First-principles data

When trigonal silica (01-11) with an anti-Ruddlesden-Popper Ca4P2O (001) overlayer is calculated with r²SCAN+rVV10, the d_min (film–substrate) is 2.10 angstrom. We ran r2SCAN on tantalum/gallium antimonide (110) and found that its specific interfacial energy is 0.875 J/m^2. When hexagonal magnesium (10-10) on top of cubic gallium antimonide (110) is calculated with r²SCAN+rVV10 with HSE06 band edges (remark: this method failed a lab check: a barrier's change between two metals on one substrate), the n-type barrier height is 0.459 eV and the p-type barrier height is 0.155 eV. In experiments on Mg on GaSb, the Schottky barrier for electrons is 0.3 eV (300 K, n-type, highest reported value). We ran r²SCAN+rVV10 with HSE06 band edges on orthorhombic germanium selenide (100)/hexagonal Ba4Ta2O9 (0001) and found that its valence band offset (film relative to the substrate) is -0.163 eV and its conduction band offset (film relative to the substrate) is -4.43 eV. We ran r²SCAN+rVV10 on P63/mmc Ru(0001) on Fm-3m MgSe(100), fit 2 (remark: this method failed a lab check: work of separation) and found that its work of separation is 1.50 J/m^2. We ran r²SCAN+rVV10 on zircon-type hafnium silicate (100) with a scheelite-type hafnium germanate (112) overlayer and found that its work of separation is 2.00 J/m^2, its d_min (film–substrate) is 1.82 angstrom and its interface dipole potential is 0.0992 eV. When cubic aluminum arsenide (110) with an AlB2-type yttrium disilicide (11-20) overlayer is calculated with r²SCAN+rVV10 (remark: this method failed a lab check: work of separation), the work of separation is 0.663 J/m^2. We ran r²SCAN+rVV10 on orthorhombic Li2PdO2 (001) with a C49 zirconium disilicide (010) overlayer, coincidence cell 2 (remark: this method failed a lab check: work of separation) and found that its work of separation is 2.40 J/m^2. We ran r²SCAN+rVV10 with HSE06 band edges on rhombohedral RbNdSe2 (10-14)/tetragonal copper gallium sulfide (101) (remark: 4f levels left out) and found that its valence band offset (film relative to the substrate) is -0.345 eV and its conduction band offset (film relative to the substrate) is -0.0204 eV. We ran r²SCAN+rVV10 on cubic lanthanum monosulfide (100) with a bcc molybdenum (100) overlayer and found that its work of separation is 2.13 J/m^2, its d_min (film–substrate) is 2.54 angstrom and its contact potential across the interface is 2.16 eV. When tetragonal calcium peroxide (001)/cubic lead selenide (100) is calculated with r²SCAN+rVV10 with HSE06 band edges, the valence band offset (film relative to the substrate) is -2.15 eV and the conduction band offset (film relative to the substrate) is 2.65 eV. We ran r²SCAN+rVV10 on α-B6O (10-11) with a fcc platinum (100) overlayer, coincidence cell 2 (remark: this method failed a lab check: work of separation) and found that its work of separation is 3.80 J/m^2.